Computed values

DFT (PBEsol) predicts that Nb4PdAg (Cmmm, #65) (in the unit cell of Zr4PdAg) has a lowest ω_opt(Γ) (< 0 if imaginary) of -160.3 cm-1.

hybrid DFT (HSE06) predicts that WCo4Al3 (I4/mmm, #139) (in the unit cell of WRu4Al3) (remark: doubtful) has a lowest ω_opt(Γ) (< 0 if imaginary) of 142.5 cm-1.